HfMoCo2Si2 in Pmn21
functional: RPBE
remark: +0.14 eV on another face
adsorption energy of H less that of NH2 by RPBE: -0.08 eV